## Ti(N(CH3)2)2Cl2 adsorbed on Al-terminated γ-TiAl(110) precovered with 7.3 Cl per nm², lateral cell area: 1.37 nm²
rev-vdW-DF2 results
remark: the surface itself rearranges; the layer rearranges into a lower form than its reference; the layer has a lower arrangement that the search missed; the search may have missed a lower arrangement of the layer; may include a further rebuilding of the surface; the layer is metastable
shortest bond from adsorbate Cl to surface Al: 2.50 Å
Ti-N bond length within the adsorbate: 1.86 Å
longest C-N bond length within the adsorbate: 1.46 Å
longest Ti-Cl bond length within the adsorbate: 2.35 Å

## TaCl5 adsorbed on Cl-precovered (7.2 nm⁻²) Al-terminated Al3Ta(110), lateral cell area: 1.4 nm²
rev-vdW-DF2 results
remark: the surface itself rearranges; the layer rearranges into a lower form than its reference; may include a further rebuilding of the surface
shortest bond from adsorbate Cl to surface Al: 2.49 Å
longest Ta-Cl bond length within the adsorbate: 2.47 Å